At the HSE06 level, MgPb3S4 (C2/m) (-1% biaxial strain in the (001) plane) shows a mean atomic volume of 24 Å3/atom.
According to MS1, AgGaSe2 (Aem2, orthorhombic) (remark: doubtful: it includes the strain energy of another functional's geometry) has an enthalpy of formation of -0.4 eV per atom. When AgGaSe2 (I-42d) is measured, the formation enthalpy is -239.4 kJ/mol (298 K, EMF).